Calculations on MoO(OH)F2 adsorbed on Mo(110) with rev-vdW-DF2 yield an adsorbate net charge from Bader charge analysis of -1.67 e, an adsorption-induced work function change at a coverage of one adsorbate per 1.12 nm² of 0.30 eV and a highest-frequency harmonic mode of the adsorbate of 3542 cm-1.